Calculated properties

Within rev-vdW-DF2, CCHNCC on Ni(111) is found to have a net adsorbate charge (Bader partitioning of the electron density) of -0.92 e, a Δφ on adsorption at 0.85 nm² per adsorbate of -0.06 eV and an ω_max of the adsorbate (harmonic) of 3065 cm-1.
CH₃CH₂CHC(ads) on TiSi₂(021) (C49 structure, Si termination, a < c < b) was studied in rev-vdW-DF2, where its net adsorbate charge (Bader partitioning of the electron density) equals -2.09 e, its Δφ on adsorption at 1.36 nm² per adsorbate equals -0.29 eV and its ω_max of the adsorbate (harmonic) equals 3013 cm-1.
Within r2SCAN+rVV10, Al(NMe2)3 adsorbed on TiN(111), with a full layer of NH in the places of the next N (adsorbed as the whole molecule, 1.08 per square nanometre) (remark: an idealized termination) is found to have a Bader net charge on the adsorbed molecule or its fragments of 0.16 e and a work function shift upon adsorption of 1.04 eV.
Within rev-vdW-DF2, CH3CH2OH adsorbed on Mo(110) precovered with 10.7 F per nm² (1.12 nm² cell) (remark: the layer has a lower arrangement that the search missed) is found to have a net adsorbate charge (Bader partitioning of the electron density) of 0.12 e, an adsorbate-induced work function change of -0.73 eV and an ω_max of the adsorbate (harmonic) of 3229 cm-1.
cyclo[C(C(CH₂)₂)CCHC(CH₃)CHCH](ads) on Ru(10-15) was studied in rev-vdW-DF2, where its net adsorbate charge (Bader partitioning of the electron density) equals -1.07 e, its Δφ on adsorption at 1.69 nm² per adsorbate equals -0.64 eV and its ω_max of the adsorbate (harmonic) equals 3074 cm-1.
PtCl(CO)₂* on Si-terminated PtSi(011) (setting with b < a < c) was studied in rev-vdW-DF2 (remark: a bond is so stretched that an adsorbate may be little more than its pieces; some starts fell apart, so it may be short-lived), where its net adsorbate charge (Bader partitioning of the electron density) equals -1.75 e, its Δφ on adsorption at 1.58 nm² per adsorbate equals 0.30 eV and its ω_max of the adsorbate (harmonic) equals 1767 cm-1.
CH₂ on Ir(111) was studied in rev-vdW-DF2 (remark: some starts fell apart, so it may be short-lived), where its net adsorbate charge (Bader partitioning of the electron density) equals -0.20 e, its Δφ on adsorption at 1.03 nm² per adsorbate equals -0.24 eV and its ω_max of the adsorbate (harmonic) equals 2975 cm-1.
cyclo[CH(SiCl)CHCHCHCH] adsorbed on Ni/Si-terminated NiSi(111) was studied in rev-vdW-DF2, where its net adsorbate charge (Bader partitioning of the electron density) equals -1.72 e, its Δφ on adsorption at 1.16 nm² per adsorbate equals -0.31 eV and its ω_max of the adsorbate (harmonic) equals 3008 cm-1.
SiH₂Cl adsorbed on tetragonal MoSi₂(110) with mixed Mo/Si termination was studied in rev-vdW-DF2, where its net adsorbate charge (Bader partitioning of the electron density) equals -0.33 e, its Δφ on adsorption at 1.25 nm² per adsorbate equals 0.31 eV and its ω_max of the adsorbate (harmonic) equals 2146 cm-1.
ClF₃ adsorbate on hydroxylated hexagonal wurtzite ZnO(10-10) with surface densities of 3.0 nm⁻² terminal OH, 3.0 nm⁻² bridging OH and 3.0 nm⁻² H₂O (adsorbed as the whole molecule, 0.75 per square nanometre) was studied in r2SCAN+rVV10 (remark: partly dissociated, with a bond stretched by over 18%; at best metastable, as a reacted form is lower in r2SCAN+rVV10; a bond of the surface opens), where its Bader net charge on the adsorbed molecule or its fragments equals -0.47 e and its E_vac(after adsorption) − E_vac(before adsorption) equals 0.74 eV.
Within r2SCAN+rVV10, SiH2Cl2 adsorbed on Co(0001), with a full layer of H in fcc hollows (coverage 1.19 per nm², intact) is found to have a Bader net charge on the adsorbed molecule or its fragments of -0.01 e, a work function shift upon adsorption of -0.19 eV and an absolute Hirshfeld spin moment of the adsorbate of 0.00 μ_B.
Within rev-vdW-DF2, Ti(N(CH3)2)Cl2 adsorbed on Al-terminated γ-TiAl(110) is found to have a net adsorbate charge (Bader partitioning of the electron density) of -0.82 e, a Δφ on adsorption at 1.37 nm² per adsorbate of -0.09 eV and an ω_max of the adsorbate (harmonic) of 3007 cm-1.
Within r2SCAN+rVV10, atomic Cl adsorbed on α-cristobalite SiO2(101) with 4.9 Cl per nm² (coverage of 0.61 nm⁻²) is found to have a Bader net charge on the adsorbed molecule or its fragments of -0.15 e, an E_vac(after adsorption) − E_vac(before adsorption) of 0.13 eV and an absolute Hirshfeld spin moment of the adsorbate of 0.78 μ_B.
Hf(NMe2)4 adsorbed on amorphous InGaZnO4 with 6.9 OH per nm² (adsorbed as the whole molecule, 0.86 per square nanometre) was studied in r2SCAN+rVV10 (remark: one small patch, and a learned potential made the glass; the surface is metastable, as it has a lower form), where its Bader net charge on the adsorbed molecule or its fragments equals 0.18 e and its E_vac(after adsorption) − E_vac(before adsorption) equals -0.36 eV.
Within r2SCAN+rVV10, TiI₄(ads) on β-Si₃N₄(0001), surface termination 6.0 NH₂/nm² + 6.0 NH/nm² (adsorbed as the whole molecule, 0.67 per square nanometre) (remark: a bond of the surface opens) is found to have a Bader net charge on the adsorbed molecule or its fragments of -0.30 e and an E_vac(after adsorption) − E_vac(before adsorption) of 2.16 eV.
TiF₄ on bare alpha-Al₂O₃(0001) (adsorbed as the whole molecule, 0.73 per square nanometre) was studied in r2SCAN+rVV10 (remark: partly dissociated, with a bond stretched by over 18%), where its Bader net charge on the adsorbed molecule or its fragments equals -0.56 e and its E_vac(after adsorption) − E_vac(before adsorption) equals 0.63 eV.